Simulation summary

When platinum substituting for gold (Pt_Au) (site 3 of 4) in Pd₃Au₇ (space group C2/m) (Pt doping level: 7.14%) is calculated with PBEsol, the density of states N(E) averaged over approximately E_F ± 0.4 eV is 0.509 states/eV per atom.
We ran PBEsol on cobalt substituting for iridium (Co_Ir) in CrFe₄Ir (space group F4̄3m) (sublattice concentration 1/4) (remark: doubtful) and found that its density of states N(E) averaged over approximately E_F ± 0.4 eV is 0.955 states/eV per atom, its near-E_F spin polarization is 3.50 %, its net μ_spin per cell is 22.04 μ_B and its highest spin moment of any atom is 2.054 μ_B.
We ran PBEsol on sodium substituting for titanium (Na_Ti) in ZrGa2-type TiAl₂ (sublattice concentration 1/12) and found that its density of states N(E) averaged over approximately E_F ± 0.4 eV is 0.501 states/eV per atom.
When a neutral Fe-on-Zr antisite in ZrFe4P2 (space group P42/mnm) (28-atom cell) is calculated with r²SCAN, the density of states N(E) averaged over approximately E_F ± 0.4 eV is 0.625 states/eV per atom, the near-E_F spin polarization is -36.20 %, the net μ_spin per cell is 40.94 μ_B and the highest spin moment of any atom is 3.279 μ_B.
When Sr2Ag3Zn4Sn (space group C222) is calculated with HISS, the density of states N(E) averaged over approximately E_F ± 0.4 eV is 0.376 states/eV per atom.
When gold substituting for zinc (Au_Zn) (site 1 of 2) in CrZn₆ (space group I4/mmm) (sublattice concentration 1/24) is calculated with r²SCAN, the density of states N(E) averaged over approximately E_F ± 0.4 eV is 0.352 states/eV per atom, the near-E_F spin polarization is -2.02 %, the net μ_spin per cell is 0.544 μ_B and the highest spin moment of any atom is 3.116 μ_B.
When tin substituting for arsenic (Sn_As) in ordered CoAs₀.₂₅Sb₀.₇₅ (space group Pmm2) (sublattice concentration 1/4) is calculated with r²SCAN, the density of states N(E) averaged over approximately E_F ± 0.4 eV is 0.664 states/eV per atom.
When Ti₂PdSi₂ (space group P4/mbm) is calculated with HSE06, the density of states N(E) averaged over approximately E_F ± 0.4 eV is 0.363 states/eV per atom.
We ran v2-sregTM on phosphorus substituting for silicon (P_Si) (next to 2 Ge and 2 Si) in Sn₅Ge₃Si₄ (space group Pm) (sublattice concentration 1/8) and found that its density of states N(E) averaged over approximately E_F ± 0.4 eV is 0.168 states/eV per atom.
When Sc₂AlSi₂ (space group Immm) is calculated with v2-sregTM, the density of states N(E) averaged over approximately E_F ± 0.4 eV is 0.452 states/eV per atom.
We ran LDA on gallium substituting for aluminum (Ga_Al) (next to 6 Al and 6 Zn) in Zn₂Al₃ (space group P3̄m1) (sublattice concentration 1/21) and found that its density of states N(E) averaged over approximately E_F ± 0.4 eV is 0.346 states/eV per atom.
We ran r²SCAN on Nb₂Ni₃Si (space group R3̄m) and found that its density of states N(E) averaged over approximately E_F ± 0.4 eV is 1.187 states/eV per atom.
We ran HISS on neutral hafnium on the germanium site (Hf_Ge) in HfIrGe (space group P6₃mc) (supercell size: 36 atoms) and found that its density of states N(E) averaged over approximately E_F ± 0.4 eV is 0.366 states/eV per atom.
We ran SCAN+rVV10 on Pd substituting for Ni (12-fold site) in MgNi3 (space group P-4m2) (5.56% Pd) and found that its density of states N(E) averaged over approximately E_F ± 0.4 eV is 1.072 states/eV per atom.
We ran HSE06 on neutral oxygen in an interstitial position (Oᵢ) in MgZr₃N (space group Pmmm) (supercell size: 30 atoms) and found that its density of states N(E) averaged over approximately E_F ± 0.4 eV is 0.435 states/eV per atom.
We ran MS-PBEl on SnSi₃CGe₃ (space group Amm2) and found that its density of states N(E) averaged over approximately E_F ± 0.4 eV is 0.247 states/eV per atom.
When IrRh₃Cu₃ (space group P6₃/m) is calculated with PBEsol, the density of states N(E) averaged over approximately E_F ± 0.4 eV is 1.030 states/eV per atom, the G_VRH is 83.52 GPa, the Young's modulus (Voigt–Reuss–Hill average) is 224.9 GPa, the C11 is 380.9 GPa, the C12 is 193.1 GPa and the C13 is 163.9 GPa.
We ran HSE06 on iron substituting for manganese (Fe_Mn) in ordered Zr₀.₅Ti₁.₅Mn (space group P4/mmm) (sublattice concentration 1/8) and found that its density of states N(E) averaged over approximately E_F ± 0.4 eV is 0.574 states/eV per atom.
We ran PBEsol on zinc substituting for magnesium (Zn_Mg) in SrMg₄La (space group F4̄3m) (sublattice concentration 1/16) and found that its density of states N(E) averaged over approximately E_F ± 0.4 eV is 0.829 states/eV per atom.
When Sn₄S₅SeTe₂ (space group Pm) is calculated with N12, the density of states N(E) averaged over approximately E_F ± 0.4 eV is 0.234 states/eV per atom.
We ran PBEsol on barium substituting for potassium (Ba_K) in a sheet of KOsOBr₄ (sublattice concentration 1/4) and found that its density of states N(E) averaged over approximately E_F ± 0.4 eV is 0.691 states/eV per atom and its highest spin moment of any atom is 0.000 μ_B.
When Sr₂IrInO₆ (space group C2/m) is calculated with mBEEF, the density of states N(E) averaged over approximately E_F ± 0.4 eV is 0.368 states/eV per atom, the near-E_F spin polarization is -81.21 % and the highest spin moment of any atom is 1.121 μ_B.
We ran r²SCAN on L10 MnPd and found that its density of states N(E) averaged over approximately E_F ± 0.4 eV is 0.325 states/eV per atom and its highest spin moment of any atom is 4.247 μ_B. In experiments on MnPd (CuAuI type, P4/mmm), the ordered moment is 4.4 μB (for Mn, 298 K, neutron diffraction).
When neutral silver on the tin site (Ag_Sn) (site 2 of 2) in AgSn₂Sb₃ (space group Cc) (supercell size: 36 atoms) is calculated with HISS, the density of states N(E) averaged over approximately E_F ± 0.4 eV is 0.221 states/eV per atom.
When YAgAl₂ (space group C2/m) is calculated with PBEsol, the density of states N(E) averaged over approximately E_F ± 0.4 eV is 0.526 states/eV per atom.
When ScHfPt₄Al₂ (space group P6̄m2) is calculated with SOGGA, the density of states N(E) averaged over approximately E_F ± 0.4 eV is 0.486 states/eV per atom.
When post-perovskite CaIrO₃ is calculated with r²SCAN, the density of states N(E) averaged over approximately E_F ± 0.4 eV is 0.307 states/eV per atom, the near-E_F spin polarization is -46.40 % and the highest spin moment of any atom is 0.616 μ_B.
We ran PBEsol on Mg substituting for In in Zr6CoIn2 (space group P-62m) (25% Mg) and found that its density of states N(E) averaged over approximately E_F ± 0.4 eV is 1.131 states/eV per atom.
When CaMgAg2Au3 (space group C2) is calculated with r2SCAN+D3(BJ)-ATM+SOC, the density of states N(E) averaged over approximately E_F ± 0.4 eV is 0.314 states/eV per atom and the energy of mixing ΔE_mix (reference states: CaMgAg₅ and CaMgAu₅, both in space group I4̄m2) is -50.30 meV atom⁻¹.
We ran PBEsol on Co substituting for Cu (site 1 of 2) in Ba2YCu4O8 (space group Cmmm) (12.5% Co) and found that its density of states N(E) averaged over approximately E_F ± 0.4 eV is 0.319 states/eV per atom, its near-E_F spin polarization is -29.01 %, its net μ_spin per cell is 2.495 μ_B and its highest spin moment of any atom is 1.671 μ_B.
When Ti₂W₇ (space group P3̄m1) is calculated with PBEsol, the density of states N(E) averaged over approximately E_F ± 0.4 eV is 0.701 states/eV per atom.
We ran HSE06 on a neutral W-on-V antisite in Nb2VWC3 (space group R3m) (28-atom cell) and found that its density of states N(E) averaged over approximately E_F ± 0.4 eV is 0.282 states/eV per atom.